Computed values

When a hexagonal BN(0001)/NaYS2(0001) heterostructure is calculated with r2SCAN+rVV10 with HSE06 band edges, the valence band lineup (BN measured from NaYS2) is -3.10 eV and the conduction band lineup (BN measured from NaYS2) is -0.768 eV.

When a Si2N2O(110)/IrF3(01-12) heterostructure is calculated with r2SCAN+rVV10 with HSE06 band edges, the valence band lineup (Si2N2O measured from IrF3) is -0.837 eV and the conduction band lineup (Si2N2O measured from IrF3) is 2.58 eV.

We ran r2SCAN+rVV10 with HSE06 band edges on a K2S(110)/AlAsO4(01-12) heterostructure, fit 2 and found that its valence band lineup (K2S measured from AlAsO4) is 2.51 eV and its conduction band lineup (K2S measured from AlAsO4) is -0.365 eV.

When a Bi2O2S(021)/trigonal La2O3(01-11) heterostructure is calculated with r2SCAN+rVV10 with HSE06 band edges, the valence band lineup (Bi2O2S measured from La2O3) is 1.37 eV and the conduction band lineup (Bi2O2S measured from La2O3) is -2.57 eV.

We ran r2SCAN+rVV10 with HSE06 band edges on a hexagonal GaN(10-10)/SrO2(001) heterostructure and found that its valence band lineup (GaN measured from SrO2) is 1.13 eV and its conduction band lineup (GaN measured from SrO2) is -0.375 eV.

When a Cs2Se3(110)/RbTmS2(0001) heterostructure is calculated with r2SCAN+rVV10 with HSE06 band edges (remark: 4f levels left out), the valence band lineup (Cs2Se3 measured from RbTmS2) is -0.148 eV and the conduction band lineup (Cs2Se3 measured from RbTmS2) is -1.69 eV.

We ran r2SCAN+rVV10 with HSE06 band edges on Fm-3m SrF2(110) on P41212 SiO2(100), fit 2 and found that its valence band lineup (SrF2 measured from SiO2) is -0.706 eV and its conduction band lineup (SrF2 measured from SiO2) is 0.809 eV.

When a Cu2ZnSnS4(001)/tetragonal HfO2(001) heterostructure, fit 2 is calculated with r2SCAN+rVV10 with HSE06 band edges, the valence band lineup (Cu2ZnSnS4 measured from HfO2) is 3.58 eV and the conduction band lineup (Cu2ZnSnS4 measured from HfO2) is -1.39 eV.

When a Pr2O2S(01-11)/tetragonal BaTiO3(100) heterostructure is calculated with r2SCAN+rVV10 with HSE06 band edges (remark: 4f levels left out), the valence band lineup (Pr2O2S measured from BaTiO3) is 0.840 eV and the conduction band lineup (Pr2O2S measured from BaTiO3) is 1.43 eV.

When Aea2 Si2CN4(100) on I-42d AgInSe2(110) is calculated with r2SCAN+rVV10 with HSE06 band edges, the valence band lineup (Si2CN4 measured from AgInSe2) is -1.11 eV and the conduction band lineup (Si2CN4 measured from AgInSe2) is 3.77 eV.

We ran r2SCAN+rVV10 with HSE06 band edges on a GdTaO4(11-1)/monoclinic HfO2(11-1) heterostructure (remark: 4f levels left out) and found that its valence band lineup (GdTaO4 measured from HfO2) is -0.523 eV and its conduction band lineup (GdTaO4 measured from HfO2) is -0.585 eV.

We ran r2SCAN+rVV10 with HSE06 band edges on a ZnCN2(110)/WSe2(0001) heterostructure and found that its valence band lineup (ZnCN2 measured from WSe2) is -2.05 eV and its conduction band lineup (ZnCN2 measured from WSe2) is 1.46 eV.

When a perovskite CaSnO3(100)/NiF2(100) heterostructure is calculated with r2SCAN+rVV10 with HSE06 band edges, the valence band lineup (CaSnO3 measured from NiF2) is -0.00858 eV and the conduction band lineup (CaSnO3 measured from NiF2) is -1.79 eV.

When an OsP2(101)/orthorhombic SrZrO3(010) heterostructure is calculated with r2SCAN+rVV10 with HSE06 band edges, the valence band lineup (OsP2 measured from SrZrO3) is 2.82 eV and the conduction band lineup (OsP2 measured from SrZrO3) is -1.11 eV.

When a hexagonal MoS2(0001)/CsPbF3(110) heterostructure is calculated with r2SCAN+rVV10 with HSE06 band edges, the valence band lineup (MoS2 measured from CsPbF3) is -0.873 eV and the conduction band lineup (MoS2 measured from CsPbF3) is -2.19 eV.

We ran r2SCAN+rVV10 with HSE06 band edges on an InSe(0001) (P6_3/mmc)/Rb2PtS2(011) heterostructure and found that its valence band lineup (InSe measured from Rb2PtS2) is -0.695 eV and its conduction band lineup (InSe measured from Rb2PtS2) is -1.98 eV.

We ran r2SCAN+rVV10 with HSE06 band edges on a Ca5P3O12F(11-20)/SnO2(110) heterostructure and found that its valence band lineup (Ca5P3O12F measured from SnO2) is -0.360 eV and its conduction band lineup (Ca5P3O12F measured from SnO2) is 4.33 eV.

When a tetragonal ZrO2(001)/GeSb2Te4(0001) heterostructure, fit 2 is calculated with r2SCAN+rVV10 with HSE06 band edges, the valence band lineup (ZrO2 measured from GeSb2Te4) is -4.15 eV and the conduction band lineup (ZrO2 measured from GeSb2Te4) is 1.32 eV.

When a PdSe2(001)/CuGaO2(01-12) heterostructure is calculated with r2SCAN+rVV10 with HSE06 band edges, the valence band lineup (PdSe2 measured from CuGaO2) is 0.748 eV.

We ran r2SCAN+rVV10 with HSE06 band edges on a Bi2MgO6(110)/NaCl(110) heterostructure and found that its valence band lineup (Bi2MgO6 measured from NaCl) is 0.123 eV and its conduction band lineup (Bi2MgO6 measured from NaCl) is -5.49 eV.

We ran r2SCAN+rVV10 with HSE06 band edges on R-3m CuInO2(01-12) on P63mc CdBr2(0001) [4H polytype] and found that its valence band lineup (CuInO2 measured from CdBr2) is 2.63 eV and its conduction band lineup (CuInO2 measured from CdBr2) is 0.429 eV.

We ran r2SCAN+rVV10 with HSE06 band edges on a BiOCl(001)/SrNb6O16(010) heterostructure and found that its valence band lineup (BiOCl measured from SrNb6O16) is -0.782 eV and its conduction band lineup (BiOCl measured from SrNb6O16) is -0.561 eV.

When P3221 SiO2(10-10) on P63mc AlN(11-20) is calculated with r2SCAN+rVV10 with HSE06 band edges, the valence band lineup (SiO2 measured from AlN) is -2.37 eV and the conduction band lineup (SiO2 measured from AlN) is -0.146 eV.

When an YI3(0001)/CaZnF4(112) heterostructure is calculated with r2SCAN+rVV10 with HSE06 band edges, the valence band lineup (YI3 measured from CaZnF4) is 3.08 eV and the conduction band lineup (YI3 measured from CaZnF4) is -1.36 eV.

When a Ta3N5(001)/As2Te3(100) heterostructure is calculated with r2SCAN+rVV10 with HSE06 band edges, the valence band lineup (Ta3N5 measured from As2Te3) is -0.270 eV and the conduction band lineup (Ta3N5 measured from As2Te3) is 1.30 eV.

We ran r2SCAN+rVV10 with HSE06 band edges on a TiO2(112) (I4_1/amd)/Si(110) heterostructure, fit 3 and found that its valence band lineup (TiO2 measured from Si) is -3.05 eV and its conduction band lineup (TiO2 measured from Si) is -0.572 eV. Experimentally, the interface of Si with TiO2 (amorphous) has a conduction band offset of 0.1 eV (TiO2's edge is the higher, film). Experimentally, the interface of Si with TiO2 (anatase) has a valence band offset of 1 eV (Si's edge is the higher, film, amorphous interfacial layer present, temperature-dependent leakage current).

When a ZnGeN2(010)/Ba3SiO5(110) heterostructure is calculated with r2SCAN+rVV10 with HSE06 band edges, the valence band lineup (ZnGeN2 measured from Ba3SiO5) is 1.14 eV and the conduction band lineup (ZnGeN2 measured from Ba3SiO5) is -0.539 eV.

When a FeAs2(010)/Si(110) heterostructure, fit 2 is calculated with r2SCAN+rVV10 with HSE06 band edges, the valence band lineup (FeAs2 measured from Si) is -0.636 eV and the conduction band lineup (FeAs2 measured from Si) is -0.428 eV.

When Fm-3m MgO(100) on Fd-3m C(111) is calculated with r2SCAN+rVV10 with HSE06 band edges, the valence band lineup (MgO measured from C) is -2.13 eV and the conduction band lineup (MgO measured from C) is -0.737 eV.

When a Sb2S3(101)/CuGaS2(110) heterostructure is calculated with r2SCAN+rVV10 with HSE06 band edges, the valence band lineup (Sb2S3 measured from CuGaS2) is -0.717 eV and the conduction band lineup (Sb2S3 measured from CuGaS2) is -1.12 eV.

When a CsBr(110)/CdZnTe2(112) [zincblende (110)] heterostructure is calculated with r2SCAN+rVV10 with HSE06 band edges, the valence band lineup (CsBr measured from CdZnTe2) is -2.32 eV and the conduction band lineup (CsBr measured from CdZnTe2) is 1.72 eV.

We ran r2SCAN+rVV10 with HSE06 band edges on a Si(110)/SrCN2(01-12) heterostructure and found that its valence band lineup (Si measured from SrCN2) is 3.05 eV and its conduction band lineup (Si measured from SrCN2) is -0.242 eV.